Computed values

Zr₆RuBi₂ (P6̄2m); DFT-r2SCAN; mass density 8.71 g/cm^3; energy above the lowest-energy combination of other phases -5 meV/atom; crystal binding energy relative to isolated atoms 5.44 eV/atom; total density of states (TDOS) at EF 0.91 per eV per atom